Computed values

TiFePb2O6 (Fm-3m); SevenNet-0 (machine-learned potential); mean atomic volume 12.5 Å³/atom
Cu2GeTe3 (Cc); GAM (remark: doubtful: it includes the strain energy of another functional's geometry); E_form 0.02 eV atom⁻¹; vs lab value: Cu2GeTe3 (phase not stated): formation enthalpy = -92 kJ/mol (298 K, EMF)
Ga2NiPdZr8 (No. 89); r2SCAN meta-GGA; mean atomic volume 19.9 Å³/atom
B2PAs (I-42d), +1.6% uniaxial strain along [001]; HSE06 hybrid DFT; computed energy band gap 1.81 eV
CaNiO2 (No. 123), external pressure of 12 GPa; PBEsol+SOC; density of electronic states g(E) within roughly 0.2 eV on either side of the Fermi level 0.584 states/eV per atom; largest local spin magnetic moment μ_spin 0.306 μ_B; maximum absolute local orbital moment 0.044 μ_B
Co2Mg3 (P-3m1); rMS-RPBEl; total magnetic moment per atom 0.58 Bohr magnetons per atom
CuIn2BiSe2 (I-4m2); DFT-LDA; mean atomic volume 27.2 Å³/atom
B3Ga2InN6 (No. 189); rev-vdW-DF2 (remark: doubtful: it relaxed to a cell whose proportions differ from the given one's by over 8%); mean atomic volume 13.5 Å³/atom